{"compound": "Na2Li3AuS3", "space_group": "Cccm", "method": "r²SCAN", "electronic permittivity by r2SCAN": 4.24}
{"compound": "MnTaO3F", "space_group": "Pmn21, orthorhombic", "method": "r2SCAN+U", "lesser of the donor's d share of the valence edge and the acceptor's d share of the conduction edge [%]": 63}
{"compound": "Ac2AlTiO6", "space_group": "I4/mmm, tetragonal", "method": "r2SCAN+U", "energy above competing phases [meV/atom]": 6}
{"compound": "Sr2CdWO6", "space_group": "R-3, rhombohedral", "method": "r²SCAN", "volume [Å³/atom]": 13.7}